DFT results

Compound	System	Method	Remark	Substitutional C energy relative to the most stable C site there [eV]	Energy of C in the interstitial position above its ground-state configuration there [eV]
C diffusion along the coincidence interface of Cu(111) with two sheets of graphene	matched at 12:13 surface cells, rotated by 16.1°, graphene strained by -1.5% and -1.5%	r2SCAN+rVV10	the same calculation in r2SCAN missed its lab check; an idealized interface	0.65	0.00
C diffusion in bulk Ir	-	r2SCAN	this method missed its lab check	0.56	0.00